Simulation summary

Task: estimate the RPBE//r²SCAN+rVV10 result for the etch step (*O)SiF3 + Cl(g) → *O• + SiClF3(g) (Cl• breaking the last Si-O back bond, from the Si side; once the site has reacted with 1 HF) on SiO2(0001) (α-quartz) bearing 9.7 F nm⁻² (in-plane supercell area: 1.44 nm2) (remark: not checked against measurements; without the halogen atom's spin-orbit coupling).
Answer: adsorption energy before reaction (negative if bound) 0.09 eV, reaction energy (from the separated reactants to the separated products) 0.45 eV and reaction energy (from the separated reactants to the adsorbed products, before desorption) 0.70 eV

Q: What does HSE06-D3(BJ)//r²SCAN+rVV10 give for the etch step Br2(g) → Br (on a further Ge and a further Ge) + Br (on a further H), with the surface's Ge-Ge and Ge-H parted, which frees HBr (the first reaction of Br2 near the Ge-Ge back bond of (*Ge)GeBr3; once the site has reacted with 2 HBr) on Ge(111) terminated with one H per outermost Ge atom (in-plane supercell area: 1.25 nm2) (remark: not checked against measurements)?
A: The adsorption energy before reaction (negative if bound) is -0.50 eV and the reaction energy (from the separated reactants to the product) is 0.06 eV.

Task: estimate the HSE06-D3(BJ)//r²SCAN+rVV10 result for the etch step H2O2(g) → H2O (near the surface, with no covalent bond to it) + O (on the site's neighbour Si and a further Si), with the surface's Si-Si parted (the first reaction of H2O2 near the Si-Si back bond of (*Si)2(*SiH)SiH; biaxially strained by -2%) on Si(100)(2×1) with two H atoms per dimer (one on each Si) (lateral cell size: 1.14 nm²) (remark: not checked against measurements).
Answer: adsorption energy before reaction (negative if bound) -0.24 eV

Q: What does r²SCAN+rVV10 give for the etch step (*N)2(*NH)Si(OH) + H2O(g) → (*N)(*NH)Si(OH)2 + *NH (H2O breaking the Si-N back bond (to *N)) on NH2/NH-terminated a-Si3N4 (4.3 NH2 nm⁻², 4.3 NH nm⁻²) (Si site with initial bond lengths Si-O 1.64 Å and Si-N 1.71, 1.79, 1.86 Å, breaking the 1.86 Å bond, 1.16 nm² cell) (remark: not checked against measurements; one patch of a glass that a learned potential made; one site of one small amorphous model; the surface is metastable, as it has a lower form)?
A: The adsorption energy before reaction (negative if bound) is -0.77 eV.